DFT results

Within r²SCAN+U, K2ZnCoF6 (space group P4/mmm) is found to have a heat of formation of -2.77 eV/atom.
Within r²SCAN, RhZn4 (space group I4/m, no. 87) is found to have a heat of formation of -0.29 eV/atom.
Within r²SCAN, YNiSn3 (space group I4mm, no. 107) is found to have a heat of formation of -0.32 eV/atom.
Cr2VTe6 (space group C2/m, no. 12) was studied in r²SCAN+rVV10, where its heat of formation equals -0.39 eV/atom.
Sr2VS4 (space group P2_1/m, no. 11) was studied in r²SCAN+rVV10, where its heat of formation equals -1.83 eV/atom.
Mg8Au2Ga3 (space group Cmmm, no. 65) was studied in r²SCAN, where its heat of formation equals -0.28 eV/atom.
Within r²SCAN, FrIF4 (space group I4/mcm, no. 140) is found to have a heat of formation of -2.02 eV/atom.
Within r²SCAN, Y2Pt7Ga12 (space group P-6, no. 174) is found to have a heat of formation of -0.78 eV/atom.
Within r²SCAN, TiNbZn2 (space group P4/mmm, no. 123) is found to have a heat of formation of -0.20 eV/atom.
Bi8Ti4O21 (space group C2, no. 5) was studied in r²SCAN, where its heat of formation equals -2.02 eV/atom.
Dy2Fe2Si2C (space group C2/m, no. 12) was studied in r²SCAN, where its heat of formation equals -0.64 eV/atom.
Ba2Sr3Bi3 (space group P6_3/mcm, no. 193) was studied in r²SCAN+rVV10, where its heat of formation equals -1.10 eV/atom.
Within r²SCAN, Cu3Au8Al2 (space group Cmmm, no. 65) is found to have a heat of formation of -0.12 eV/atom.
Within r²SCAN, Au5Zn2Al2 (space group C2/m, no. 12) is found to have a heat of formation of -0.26 eV/atom.
Within r²SCAN, Mg2AgAu4Zn (space group P4/mmm, no. 123) is found to have a heat of formation of -0.39 eV/atom.
Within r²SCAN+rVV10, Y5Sb4S (space group I4/m, no. 87) is found to have a heat of formation of -1.56 eV/atom.
K2AsTe2 (space group Pnma, no. 62) was studied in r²SCAN+rVV10, where its heat of formation equals -0.82 eV/atom.
Sc5Rh4Ga (space group P4/mmm, no. 123) was studied in r²SCAN, where its heat of formation equals -0.99 eV/atom.
Y8RhCu2 (space group C2/m, no. 12) was studied in r²SCAN, where its heat of formation equals -0.23 eV/atom.
Within r²SCAN+rVV10, K3Sc3USe8 (space group R-3m) is found to have a heat of formation of -1.81 eV/atom.
CH4EuNaO7P2 (space group P2_1/c, no. 14) was studied in r²SCAN+rVV10, where its heat of formation equals -1.93 eV/atom.
Within r²SCAN, Ba5PtAu2O (space group Cmc2_1, no. 36) is found to have a heat of formation of -1.16 eV/atom.
Within r²SCAN, PtGe4 (space group Ccce, no. 68) is found to have a heat of formation of -0.04 eV/atom.
Ti3Ni2Pt2As4 (space group Pm) was studied in r²SCAN, where its heat of formation equals -0.75 eV/atom.